{"formula": "ordered Sc₀.₅Al₀.₅N", "sg": "R3m", "case": "(11-20) face, 8.2 Å film", "xc": "r2SCAN meta-GGA", "surface energy [J/m²]": 1.57}